Simulation summary

- chalcopyrite AgGaSe2 (space group I-42d), (110) surface, 8.4 Å film: LDA EA 4.54 eV
- Hf4TiSe10 (space group C2/m), sheet, 1 layer: PBE+D3(BJ) EA 5.25 eV